DFT results

compound; symmetry; theory; remark; result
Co2In2Si3; P-3m1; r2SCAN meta-GGA; -; "energy relative to competing phases 58 meV atom⁻¹; density of states at the Fermi energy 0.31 per eV per atom"
CdZn2TeSe2; Cc; r2SCAN+rVV10; -; "energy relative to competing phases 51 meV atom⁻¹; energy of cohesion 2.77 eV per atom"
CuHfVO5; P-1; r2SCAN meta-GGA; -; energy relative to competing phases 49 meV atom⁻¹
In₂ScN₃; Cmc2₁; r2SCAN meta-GGA; -; "energy relative to competing phases 102 meV atom⁻¹; energy of cohesion 4.56 eV per atom"
Sc₄Se₅; P1̄; r2SCAN+rVV10; -; energy relative to competing phases -1 meV atom⁻¹
Cr₃Ti₃GeSiSb; P6̄; r2SCAN meta-GGA; -; "energy relative to competing phases 40 meV atom⁻¹; density of states at the Fermi energy 0.35 per eV per atom"
MoTaHfSe₆; C2; r2SCAN+rVV10; -; energy relative to competing phases 27 meV atom⁻¹
V₈Fe₁₁O₃₀; P1̄; r2SCAN+U; -; energy relative to competing phases 37 meV atom⁻¹
MoZr₃N₅; C2/m; r2SCAN meta-GGA; -; "energy relative to competing phases 38 meV atom⁻¹; energy of cohesion 6.68 eV per atom; density of states at the Fermi energy 0.01 per eV per atom"
Be₃Cu₂CoFe; I4mm; r2SCAN meta-GGA; -; "energy relative to competing phases 47 meV atom⁻¹; density of states at the Fermi energy 0.31 per eV per atom"
Be₂W₂C₃; P6₃/mmc; r2SCAN meta-GGA; -; "energy relative to competing phases 11 meV atom⁻¹; density of states at the Fermi energy 0.06 per eV per atom"
AlIrMn; I4/mmm; r2SCAN meta-GGA; -; "energy relative to competing phases 19 meV atom⁻¹; density of states at the Fermi energy 0.34 per eV per atom"
In₃CuSi₂; P1; r2SCAN meta-GGA; -; "energy relative to competing phases 55 meV atom⁻¹; density of states at the Fermi energy 0.25 per eV per atom"
NiCo₂V₂Ti₉C₁₁; P4/mmm; r2SCAN meta-GGA; -; "energy relative to competing phases 52 meV atom⁻¹; density of states at the Fermi energy 0.31 per eV per atom"
AgSc2O2(PO4); P21/c; r2SCAN+rVV10; -; "energy relative to competing phases 88 meV atom⁻¹; energy of cohesion 6.08 eV per atom"
Pd₄Nb₃C₃; P4/nmm; r2SCAN meta-GGA; -; "energy relative to competing phases 100 meV atom⁻¹; density of states at the Fermi energy 0.54 per eV per atom"
Fe2Pd3CuAl6; P-3m1; r2SCAN meta-GGA; -; "energy relative to competing phases 41 meV atom⁻¹; density of states at the Fermi energy 0.36 per eV per atom"
W3Mo3Co4Be2C2; F-43m; r2SCAN meta-GGA; with spin-orbit coupling; energy relative to competing phases 42 meV atom⁻¹
Sn₂ZnSb₂; C2/m; r2SCAN+rVV10; -; "energy relative to competing phases 36 meV atom⁻¹; density of states at the Fermi energy 0.00 per eV per atom"
TiMo2Mn2Ru4Zn2Sb; I4/mmm; r2SCAN meta-GGA; -; "energy relative to competing phases 116 meV atom⁻¹; density of states at the Fermi energy 0.49 per eV per atom"
In₂Fe₄NaSbO₁₂; Pmma; r2SCAN+U; -; energy relative to competing phases 42 meV atom⁻¹
Sn₃Al₂N₄; P3m1; r2SCAN+rVV10; -; "energy relative to competing phases 58 meV atom⁻¹; energy of cohesion 4.82 eV per atom"
WZnN₂; P6₃mc; r2SCAN meta-GGA; -; energy relative to competing phases 12 meV atom⁻¹
PtCaH₆; R3̄m; r2SCAN meta-GGA; -; energy relative to competing phases 18 meV atom⁻¹